Mo11La12O36 [P1]
functional: r²SCAN+U
bulk modulus: 161 GPa

Ti2Hg2N [P-3m1]
functional: r2SCAN
shear modulus: 58 GPa
Young's modulus: 152 GPa

PbHf2B3 [P-3m1]
functional: r2SCAN
formation energy: -0.78 eV per atom

In10MgSe10S6 [R3m]
functional: r2SCAN
magnetic moment: 0.00 μB per atom

Cu2Se3 [C2]
functional: r²SCAN+rVV10
calculated band gap: 0.00 eV

AlCo2Ho2 [Immm]
functional: r2SCAN
bulk modulus: 89 GPa

magnesia (100) [Fm-3m]
functional: the study of adsorption in HSE06 (starting from r²SCAN's structures)
adsorption energy of F by HSE06: 2.01 eV

VNiPt2 [I4/mmm]
functional: r2SCAN
formation energy: -0.50 eV per atom